{"compound": "CsPdF6", "space_group": "R-3, no. 148", "method": "DFT (r2SCAN)", "calculated E_gap [eV]": 0.0}
{"compound": "BiAlO3", "space_group": "Cm, no. 8", "method": "r²SCAN+rVV10", "E_f [eV/atom]": -2.3}
{"compound": "CuSiO3 (copper metasilicate)", "space_group": "Pmma, no. 51", "method": "r²SCAN+rVV10", "shear modulus μ [GPa]": 30, "modulus of elasticity [GPa]": 78}
{"compound": "LiAuF4", "space_group": "P42/m", "method": "DFT (r2SCAN)", "optical dielectric constant calculated with r2SCAN": 2.31}
{"compound": "PuRu2Si2", "space_group": "I4/mmm, no. 139", "method": "DFT (r2SCAN)", "theoretical density [g/cm³]": 9.89, "signed distance to the hull of all other phases (positive above) [meV per atom]": -139, "atomisation energy per atom [eV/atom]": 5.87, "DOS at EF [per eV per atom]": 0.45}
{"compound": "NaCrH4", "space_group": "P21, no. 4", "method": "DFT (r2SCAN)", "volume [Å³/atom]": 10}
{"compound": "NaMnF4", "space_group": "I41md, no. 109", "method": "r²SCAN+U", "E_f [eV/atom]": -2.9}
{"compound": "Pb2Sn3Te5", "space_group": "R3m, no. 160", "method": "DFT (r2SCAN)", "theoretical density [g/cm³]": 6.93, "atomisation energy per atom [eV/atom]": 3.03}